First-principles data

PBEsol predicts that a (001)-oriented surface of silver nickel oxide (AgNiO₂) (C2/c) (7.4 Å film) has a γ_surf of 0.63 J/m2.

LDA gives the (001) surface of Zr2MoGe6 (C222) (20.6 Å film) (remark: doubtful: it includes the strain energy of another functional's geometry) a γ_surf of 1.71 J/m2.

PBEsol predicts that a (100)-oriented surface of intermetallic HfGaAl (P4/nmm) (5.8 Å film) has a γ_surf of 1.84 J/m2.

HSE06 predicts that the (110) surface of Ir4Ni5 (I4/mmm) (22.0 Å film) (remark: doubtful: it includes the strain energy of another functional's geometry) has a γ_surf of 2.66 J/m2.

HISS gives a (110)-oriented surface of intermetallic WNi₂ (Immm) (10.6 Å film) (remark: doubtful: it includes the strain energy of another functional's geometry) a γ_surf of 2.87 J/m2.

HSE06 predicts that a (010)-oriented surface of potassium ruthenium lead oxide KRuPb₂O₆ (P2₁/c) (9.4 Å film) (remark: doubtful: it includes the strain energy of another functional's geometry) has a γ_surf of 0.12 J/m2.

r2SCAN predicts that a (010)-oriented surface of cadmium mercury telluride Cd₂HgTe₃ (Imm2) (13.8 Å film) has a γ_surf of 0.26 J/m2.

WC gives the (11-20) surface of NiAs-type TiSe (P63/mmc) (10.1 Å film) (remark: doubtful: it includes the strain energy of another functional's geometry) a γ_surf of 1.17 J/m2.

r2SCAN predicts that a (100)-oriented surface of intermetallic RuCu₅ (C2/m) (3.8 Å film) has a γ_surf of 1.84 J/m2.

r2SCAN+D3(BJ) predicts that the (100) surface of Zn5S4Te (I-4) (17.4 Å film) has a γ_surf of 1.12 J/m2.

HSE06 gives the (10-10) surface of Mg3RhPt2In3 (P-62m) (20.0 Å film) (remark: doubtful: it includes the strain energy of another functional's geometry) a γ_surf of 1.14 J/m2.

PBEsol gives a (101̄0)-oriented surface of intermetallic GdPdIn (P6̄2m) (13.1 Å film) a γ_surf of 1.38 J/m2.

PET-OMAD-S (machine-learned potential) gives a (110)-oriented surface of intermetallic Zr₂TiAu (P4/mmm) (6.6 Å film) a γ_surf of 1.51 J/m2.

PET-OMAD-S+D3(BJ) (machine-learned potential) predicts that a (100)-oriented surface of cadmium mercury zinc telluride CdHg₃ZnTe₅ (Imm2) (9.1 Å film) has a γ_surf of 0.42 J/m2.

LDA predicts that a (101̄0)-oriented surface of face-centered cubic gold (11.1 Å film) (remark: doubtful: it includes the strain energy of another functional's geometry) has a γ_surf of 1.32 J/m2. Experimentally, Au (Fm-3m) has a mean surface energy of 1.41 J/m² (near melting point).

PET-OMat-S (machine-learned potential) gives a (110)-oriented surface of intermetallic TiRu₂Pt₂Al₃ (P4mm) (4.4 Å film) a γ_surf of 1.68 J/m2.

r2SCAN gives a (010)-oriented surface of In₃Al₂As₄Sb (Imm2) (4.3 Å film) a γ_surf of 0.52 J/m2.

r2SCAN+D3(BJ)-ATM+SOC predicts that a (001)-oriented surface of intermetallic Pt₄In (Imma) (13.9 Å film) (remark: doubtful: it includes the strain energy of another functional's geometry) has a γ_surf of 2.00 J/m2.

r2SCAN predicts that the (110) surface of MnIr4 (I4/m) (8.5 Å film) (remark: not the ground state) has a γ_surf of 3.23 J/m2.

r2SCAN+D3(BJ) gives the (100) surface of CaAg2GeS4 (I222) (16.9 Å film) a γ_surf of 0.42 J/m2.

r2SCAN predicts that a (001)-oriented surface of clinopyroxene LiFeSi₂O₆ (C2/c) (9.9 Å film) (remark: not the ground state) has a γ_surf of 1.39 J/m2.

r2SCAN+D3(BJ) gives the (100) surface of Zr2Te (C2/m) (22.8 Å film) a γ_surf of 1.11 J/m2.

optB86b-vdW gives the (110) surface of SrZrO3 (C2/c) (11.1 Å film) (remark: doubtful: it includes the strain energy of another functional's geometry) a γ_surf of 1.75 J/m2.

HSE06 predicts that a (311)-oriented surface of Cu3Au-type PtNi₃ (4.3 Å film) (remark: doubtful: it includes the strain energy of another functional's geometry) has a γ_surf of 1.67 J/m2.